Computed values

crystal	space group	system	theory	remark	result
Al<sub>2</sub>Cu<sub>5</sub>	R-3m	(10-11) surface, 11.5 Å film	EAM (force field)	doubtful: the cells may differ in a second way, such as a distortion that only some of them made, so their differences needn't come from the stated change	surface energy γ 1.42 J m-2
Ga<sub>3</sub>PdSc<sub>4</sub>	P4/mmm	(110) surface, 4.7 Å film	HSE12	-	D(E) averaged from about 0.2 eV below to about 0.2 eV above E<sub>F</sub> 0.798 states/eV per atom
Cu3AlTe4	P-43m	Sn substituting for Al, 1 in 4	PBEsol	doubtful	substitutional energy 1.10 eV
Al<sub>4</sub>CoTi	Amm2	(010) surface, 9.8 Å film	vdW-DF3-opt2	-	theoretical VBM–CBM gap 0.00 eV